Calculated properties

formula	system	method	remark	d_min(Cl_molecule–H_surface) [Å]	d_min(Cl_molecule–Hf_surface) [Å]	vertical distance of the precursor's Mo above the undisturbed layer's highest heavy atom [Å]	net Bader charge of the adsorbed molecule [e]
a-HfO₂ (6.7 OH/nm²)	MoCl5 adsorbed on a full inhibitor layer of bis(dimethylamino)dimethylsilane (bound by SiMe2(NMe2)2 + H* → SiC4H12N* + C2H7N; 1.7 per nm²), less one molecule per cell,, 1.19 nm² supercell	r2SCAN+rVV10	its electronic state is in doubt; one patch of a glass that a learned potential made	2.33	3.02	-2.2	-0.27